{"compound": "Zn diffusion along the Σ3(112)[1-10] symmetric tilt GB in fcc Rh", "method": "RPBE", "remark": "the same calculation in r2SCAN missed its lab check", "solute segregation energy from the preferred site in bulk rhodium (negative for binding) [eV]": -0.09}